Calculated properties

DFT-PBEsol gives a (11-20) slab of HfTiPd4Al2 (P-6m2, No. 187) (10.6 Å thick film) a work function of 4.5 eV.
hybrid DFT (HSE06) predicts that a (10-10)-cut slab of LaRuZn (ca. 12 Å thick, in the ordered crystal's own setting, outermost La sites occupied by Y) has a work function of 3.0 eV.